First-principles data

Task: estimate the RPBE//r2SCAN+rVV10 result for the etch step *TaBr + *Br → TaBr2(g) (the Ta is an adatom, and takes Br from the terrace) on Ta(110) whose terrace holds 0.8 Br atoms per nm² (1.23 nm² cell) (remark: not checked against measurements; its electronic state is in doubt; the open-shell product is less sure).
Answer: effective barrier including desorption, defined as the largest rise from any state to a later state 4.70 eV

Q: What does rev-vdW-DF2//r2SCAN+rVV10 give for the ligand transfer F* + AlCl(CH3)2 → Cl* + AlF(CH3)2, which hands Cl to the added Zr atom (originally bonded to 6 F; already with 1 Cl in place of as many F) on β-ZrF$_4$(100) carrying one extra ZrF$_4$ formula unit (1.54 nm² cell) (remark: r2SCAN+rVV10 missed its lab check on barriers; a lower path may exist; a more strongly bound state lies off this path)?
A: The effective barrier including desorption, defined as the largest rise from any state to a later state is 1.63 eV.

Task: estimate the RPBE//r2SCAN+rVV10 result for the ligand transfer F* + Al(C2H5)3 → C2H5* + AlF(C2H5)2, which hands C2H5 to a top Al atom (originally bonded to 2 O and 2 F) on amorphous Al$_2$O$_3$ with 7.2×10¹⁴ F atoms/cm² (1.11 nm² cell) (remark: r2SCAN+rVV10 missed its lab check on barriers; a higher saddle may lie on the way; a more strongly bound state lies off this path; one patch of a glass that a learned potential made; the surface is metastable, as it has a lower form).
Answer: effective barrier including desorption, defined as the largest rise from any state to a later state 0.60 eV

Q: What does RPBE on rescaled rev-vdW-DF2 geometries give for N out-diffusion at the stepped Ir(211) surface (the most weakly bound atom of an adsorbed layer of 9.6 N atoms/nm² (7 per cell), with the others left on the surface, from its most stable site up to 2.15 Å deep to that on the surface) (remark: not checked against measurements)?
A: The overall ΔE‡ (no ZPE correction) is 0.50 eV.

Task: estimate the BEEF-vdW on rescaled rev-vdW-DF2 geometries result for O out-diffusion at the stepped Rh(211) surface (the most weakly bound atom of an adsorbed layer of 5.6 O atoms/nm² (4 per cell), with the others left on the surface, from its most stable site up to 2.15 Å deep to that on the surface) (remark: not checked against measurements).
Answer: overall ΔE‡ (no ZPE correction) 0.38 eV

Task: estimate the HSE06-D3(BJ)//r2SCAN+rVV10 result for the etch step *Zr + *OH + HCl(g) + H2O(g) → *Zr-Cl + H2O(g) + H2O(g) (HCl turning OH into H2O, with H2O as the proton's relay) on monoclinic ZrO$_2$($\bar{1}$11) hydroxylated with 2.3 terminal and 2.3 bridging OH plus 2.3 H$_2$O per nm² (1.33 nm² cell) (remark: not checked against measurements; no saddle was found; the barrier from the intact adsorbed state is unknown).
Answer: overall reaction barrier, taken as the greatest climb from any state to a later one on the energy profile including desorption 1.54 eV

Task: estimate the rev-vdW-DF2 result for outward diffusion of B at the Si-terminated ZrSi2(021) surface (axes c < a < b, 1.6 B atoms/nm², from its most stable site 2.58 to 5.16 Å deep to that up to 2.58 Å deep) (remark: not checked against measurements; metastable, as a structure with a displaced host atom lies lower; the saddle leads to a state with a displaced host atom).
Answer: overall ΔE‡ (no ZPE correction) 0.62 eV, ΔE$_{ZPE}$ (transition state minus initial state) -0.01 eV and ν$_0$(300 °C) 4.5e+12 s⁻¹

Q: What does rev-vdW-DF2//r2SCAN+rVV10 give for the reaction O-H* + AlMe3 → O-AlMe2* + CH4 (first ligand exchange) on α-cristobalite SiO$_2$ (101) bearing 2.4 Me3SiO groups/nm² and 2.4 OH/nm² (1.63 nm² cell) (remark: r2SCAN+rVV10 missed its lab check on barriers; includes a rearrangement after desorption)?
A: The overall barrier for reaction and desorption, taken as the largest uphill energy difference from any earlier to any later state is 0.46 eV.

Q: What does rev-vdW-DF2 give for H out-diffusion at the Mo(111) surface (1.9 H atoms/nm², from its most stable site 2.15 to 4.3 Å deep to that up to 2.15 Å deep) (remark: this method missed its lab check)?
A: The overall ΔE‡ (no ZPE correction) is 0.25 eV, the ΔE$_{ZPE}$ (transition state minus initial state) is -0.04 eV and the ν$_0$(300 °C) is 1.1e+13 s⁻¹.

Q: What does r2SCAN+rVV10 give for the reaction O-GaEt2* + OH → O-GaEt(OH)* + Et (ligand's substitution by a radical; following O-H* + GaEt3 → O-GaEt2* + C2H6; the grafted Ga is bonded to one O and one OH of the surface) on hydroxyl-covered β-Ga$_2$O$_3$(010) surface bearing 5.8 terminal and 5.8 bridging OH groups nm⁻² (1.37 nm² cell) (remark: not checked against measurements; no saddle was found; the path ends above the lowest product, and the step's own rise may be far lower)?
A: The energetic span of the reaction path, desorption included (largest rise from any state to a later one) is 0.38 eV.

Q: What does RPBE on rescaled rev-vdW-DF2 geometries give for H out-diffusion at the Ru(10$\bar{1}$1) surface (the most weakly bound atom of an adsorbed layer of 10.6 H atoms/nm² (7 per cell), with the others left on the surface, from its most stable site 2.15 to 4.3 Å deep to that up to 2.15 Å deep) (remark: not checked against measurements)?
A: The overall ΔE‡ (no ZPE correction) is 0.78 eV.

Q: What does HSE06-D3(BJ)//r2SCAN+rVV10 give for the reaction O-H* + O-Hf(NEt2)3* → (O)2Hf(NEt2)2* + HNEt2 (later ligand exchange; following O-H* + Hf(NEt2)4 → O-Hf(NEt2)3* + HNEt2; the grafted Hf is bonded to two O of the surface) on hydroxylated ($\bar{1}$11) surface of monoclinic HfO$_2$, bearing 2.3 terminal and 2.3 bridging OH groups per square nanometre (1.31 nm² cell) (remark: r2SCAN+rVV10 missed its lab check on barriers; a higher saddle may lie on the way; the path ends above the lowest product, and the step's own rise may be far lower)?
A: The energetic span of the reaction path, desorption included (largest rise from any state to a later one) is 1.25 eV.

Task: estimate the RPBE on rescaled rev-vdW-DF2 geometries result for inward migration of atomic oxygen at the (110) surface of tungsten (the most weakly bound atom of an adsorbed layer of 5.3 O atoms/nm² (3 per cell), with the others left on the surface, from its most stable site on the surface to that up to 2.15 Å deep) (remark: not checked against measurements; the saddle leads to a state with another adatom moved).
Answer: overall ΔE‡ (no ZPE correction) 4.28 eV

Q: What does RPBE//r2SCAN+rVV10 give for the reaction O-H* + Ti(NEtMe)4 → O-Ti(NEtMe)3* + HNEtMe (first ligand exchange) on anatase TiO$_2$(001) surface hydroxylated with 4.7 singly coordinated (terminal) OH per nm² (1.28 nm² cell) (remark: r2SCAN+rVV10 missed its lab check on barriers; no saddle was found)?
A: The energetic span of the reaction path, desorption included (largest rise from any state to a later one) is 0.63 eV.

Q: What does r2SCAN+rVV10 on rescaled rev-vdW-DF2 geometries give for F diffusion into the Al-terminated θ-CuAl$_2$(001) surface (1.4 F atoms/nm², from its most stable site on the surface to that up to 2.15 Å deep) (remark: not checked against measurements; not fully relaxed)?
A: The overall ΔE‡ (no ZPE correction) is 2.37 eV.

Q: What does RPBE on rescaled rev-vdW-DF2 geometries give for inward diffusion of Cl at γ-TiAl(110) terminated by Al (indices of the four-atom cell, 1.5 Cl atoms/nm², from its most stable site up to 2.15 Å deep to that 2.15 to 5 Å deep) (remark: not checked against measurements; metastable, as a structure with a displaced host atom lies lower; a lower minimum on the outer side makes the barrier from there higher; the saddle leads to a state with a displaced host atom)?
A: The overall ΔE‡ (no ZPE correction) is 1.88 eV.